Calculated properties

According to r²SCAN+rVV10, rhombohedral KY2ThSb2Te2 (R-3m) has a surface energy γ of the lowest-energy face in its most stable termination of 0.53 J m-2 and a WF of the most easily formed facet in its most stable termination of 1.13 eV.
According to r²SCAN, tetragonal BaCa8Y4Hf16Cu6Te12Se (P4/mmm) has a surface energy γ of the lowest-energy face in its most stable termination of 0.54 J m-2 and a WF of the most easily formed facet in its most stable termination of 1.24 eV.